Calculated properties

formula & symmetry & system & theory & remark & result \\
\hline
Zn$_{2}$RuTi$_{3}$ & P4/mmm, no. 123 & - & OFR2 & - & DOS within ~0.2 eV of E$_{F}$ 0.440 states/eV per atom \\
AlTaK$_{2}$O$_{6}$ & Fm$\bar{3}$m, no. 225 & under uniaxial strain of -4.5% in the [001] direction & r2SCAN+SOC & - & DOS within ~0.2 eV of E$_{F}$ 0.595 states/eV per atom; elastic strain energy 23.47 meV per atom; axial stress under uniaxial loading (tensile positive) -15.13 GPa \\
GeTa$_{2}$Se$_{4}$ & C2/m, no. 12 & - & BEEF-vdW & - & DOS within ~0.2 eV of E$_{F}$ 0.429 states/eV per atom \\
Y$_{4}$Sr$_{4}$Ba & I4/mmm, no. 139 & in the unit cell of BaSr$_{4}$Ca$_{4}$ & PBEsol & - & DOS within ~0.2 eV of E$_{F}$ 2.415 states/eV per atom \\
SnIn$_{2}$Ni$_{4}$Ca & R$\bar{3}$m, no. 166 & - & HSE06 & - & DOS within ~0.2 eV of E$_{F}$ 0.373 states/eV per atom \\
CoGe$_{2}$ & C2/m, no. 12 & in the unit cell of RuGe$_{2}$ & r2SCAN & - & DOS within ~0.2 eV of E$_{F}$ 0.506 states/eV per atom \\
AlRu$_{3}$Co$_{4}$ & Cm, no. 8 & - & TM & - & DOS within ~0.2 eV of E$_{F}$ 1.090 states/eV per atom; spin polarisation near the Fermi level -17.61 %; maximum local spin moment 1.575 μ_B \\
FeIr3 & P63/mmc & - & r2SCAN & not the ground state; doubtful & DOS within ~0.2 eV of E$_{F}$ 0.942 states/eV per atom \\